Simulation summary

Calculations on tetragonal Rh₃Mg₂In (P4/mmm, tetragonal) with GGA-PBEsol yield an average DOS within approximately ±0.4 eV of the Fermi level of 0.507 states/eV per atom.